Task: estimate the r2SCAN+rVV10 result for monoclinic arsenic selenide in C2/m.
Answer: κ_lat along the a axis at 300 K from the phonon Boltzmann equation in r2SCAN 0.66 W/mK, κ_lat,b (300 K, BTE, r2SCAN) 2.41 W/mK, κL,c(300 K) from DFT (r2SCAN) + phonon BTE 0.99 W/mK, Λ50 at 300 K (phonon BTE, r2SCAN) 12.2 nm, direction-averaged phonon thermal conductivity of the isotopically pure crystal at 300 K from the Boltzmann transport equation with r2SCAN 1.35 W/mK and 4-phonon to total scattering rate ratio for heat-carrying modes (phonon BTE, r2SCAN, 300 K) 11.1 %
Experiment gives As2Se3 (amorphous) a thermal conductivity of 0.205 W/(m K) and a thermal conductivity of 0.24 W/(m K).

Task: estimate the r2SCAN+rVV10 result for rhombohedral Bi2GaAsTe6 in R-3.
Answer: κ_lat along the a axis at 300 K from the phonon Boltzmann equation in r2SCAN 1.80 W/mK, κ_lat,b (300 K, BTE, r2SCAN) 1.80 W/mK, κL,c(300 K) from DFT (r2SCAN) + phonon BTE 0.48 W/mK, Λ50 at 300 K (phonon BTE, r2SCAN) 35.0 nm, direction-averaged phonon thermal conductivity of the isotopically pure crystal at 300 K from the Boltzmann transport equation with r2SCAN 1.37 W/mK and 4-phonon to total scattering rate ratio for heat-carrying modes (phonon BTE, r2SCAN, 300 K) 8.5 %

Q: What does r2SCAN+rVV10 give for CsKSb in R-3m?
A: The κ_lat along the a axis at 300 K from the phonon Boltzmann equation in r2SCAN is 0.54 W/mK, the κ_lat,b (300 K, BTE, r2SCAN) is 0.54 W/mK, the κL,c(300 K) from DFT (r2SCAN) + phonon BTE is 0.43 W/mK, the Λ50 at 300 K (phonon BTE, r2SCAN) is 13.4 nm, the direction-averaged phonon thermal conductivity of the isotopically pure crystal at 300 K from the Boltzmann transport equation with r2SCAN is 0.50 W/mK and the 4-phonon to total scattering rate ratio for heat-carrying modes (phonon BTE, r2SCAN, 300 K) is 15.2 %.

Task: estimate the r²SCAN result for hexagonal vanadium monosulfide in P6_3/mmc (remark: without scattering by spins).
Answer: κ_lat along the a axis at 300 K from the phonon Boltzmann equation in r2SCAN 16.10 W/mK, κ_lat,b (300 K, BTE, r2SCAN) 17.15 W/mK, κL,c(300 K) from DFT (r2SCAN) + phonon BTE 24.15 W/mK, direction-averaged phonon thermal conductivity of the isotopically pure crystal at 300 K from the Boltzmann transport equation with r2SCAN 19.22 W/mK and lattice contribution to the thermal conductivity at 300 K, maximized over direction (Boltzmann equation, r2SCAN functional) 24.15 W/mK

Q: What does r²SCAN give for GdSiBO5 in P31 (remark: without scattering by spins)?
A: The κ_lat along the a axis at 300 K from the phonon Boltzmann equation in r2SCAN is 3.13 W/mK, the κ_lat,b (300 K, BTE, r2SCAN) is 3.13 W/mK, the κL,c(300 K) from DFT (r2SCAN) + phonon BTE is 5.12 W/mK, the direction-averaged phonon thermal conductivity of the isotopically pure crystal at 300 K from the Boltzmann transport equation with r2SCAN is 3.82 W/mK and the lattice contribution to the thermal conductivity at 300 K, maximized over direction (Boltzmann equation, r2SCAN functional) is 5.12 W/mK.

Task: estimate the r2SCAN+rVV10 result for LaCo4Sn3Sb9 in R3.
Answer: κ_lat along the a axis at 300 K from the phonon Boltzmann equation in r2SCAN 4.14 W/mK, κ_lat,b (300 K, BTE, r2SCAN) 4.14 W/mK, κL,c(300 K) from DFT (r2SCAN) + phonon BTE 4.47 W/mK, Λ50 at 300 K (phonon BTE, r2SCAN) 68.5 nm, direction-averaged phonon thermal conductivity of the isotopically pure crystal at 300 K from the Boltzmann transport equation with r2SCAN 4.29 W/mK and 4-phonon to total scattering rate ratio for heat-carrying modes (phonon BTE, r2SCAN, 300 K) 6.1 %

Task: estimate the r²SCAN result for AlAsO4 in I-4.
Answer: κ_lat along the a axis at 300 K from the phonon Boltzmann equation in r2SCAN 8.22 W/mK, κ_lat,b (300 K, BTE, r2SCAN) 8.22 W/mK, κL,c(300 K) from DFT (r2SCAN) + phonon BTE 5.60 W/mK, Λ50 at 300 K (phonon BTE, r2SCAN) 14.1 nm, direction-averaged phonon thermal conductivity of the isotopically pure crystal at 300 K from the Boltzmann transport equation with r2SCAN 7.35 W/mK and 4-phonon to total scattering rate ratio for heat-carrying modes (phonon BTE, r2SCAN, 300 K) 43.4 %

Task: estimate the r²SCAN result for orthorhombic La2HfO5 in Pnma.
Answer: κ_lat along the a axis at 300 K from the phonon Boltzmann equation in r2SCAN 3.77 W/mK, κ_lat,b (300 K, BTE, r2SCAN) 8.69 W/mK, κL,c(300 K) from DFT (r2SCAN) + phonon BTE 3.74 W/mK, Λ50 at 300 K (phonon BTE, r2SCAN) 56.0 nm, direction-averaged phonon thermal conductivity of the isotopically pure crystal at 300 K from the Boltzmann transport equation with r2SCAN 5.41 W/mK and 4-phonon to total scattering rate ratio for heat-carrying modes (phonon BTE, r2SCAN, 300 K) 4.3 %